DFT results

ZnRh (space group Pm-3m) by WC -> density of states within about 0.2 eV of the Fermi energy 0.775 states/eV per atom, ⟨vF⟩ 4.752 10⁵ m/s
cubic Ag₂PdSn (space group Fm-3m) by RPBE -> density of states within about 0.2 eV of the Fermi energy 0.363 states/eV per atom, ⟨vF⟩ 8.841 10⁵ m/s
δ-TiH2 (space group Fm-3m) by LDA -> density of states within about 0.2 eV of the Fermi energy 0.586 states/eV per atom, ⟨vF⟩ 1.899 10⁵ m/s
monoclinic GeNi₄Si₃ (space group Pm), -1% [010] uniaxial strain by r2SCAN -> density of states within about 0.2 eV of the Fermi energy 0.270 states/eV per atom